Q: What does r²SCAN give for Pd3GeSi2 (P4/mmm)?
A: The mean atomic volume is 14.8 A^3/atom.

Task: estimate the HSE result for InMnSn (P4/nmm).
Answer: magnetization M 1.35 μB/atom